Crystal & Space group & Method & Remark & Result \\
\hline
F$_{5}$Pt & P2$_{1}$/c & rev-vdW-DF2 & open d shells are described poorly without a U & minimum F-F distance 2.670 Å; shortest F-Pt interatomic distance 1.870 Å \\
F$_{4}$MoO & P2$_{1}$/c & rev-vdW-DF2 & has imaginary modes & minimum F-F distance 2.538 Å; shortest F-Mo interatomic distance 1.840 Å; shortest F-O interatomic distance 2.703 Å; shortest Mo-O interatomic distance 1.661 Å; minimum O-O distance 2.997 Å \\
F$_{3}$OW & P2$_{1}$2$_{1}$2$_{1}$ & rev-vdW-DF2 & open d shells are described poorly without a U & minimum F-F distance 2.595 Å; shortest F-O interatomic distance 2.697 Å; shortest F-W interatomic distance 1.863 Å; minimum O-O distance 2.784 Å; shortest O-W interatomic distance 1.841 Å \\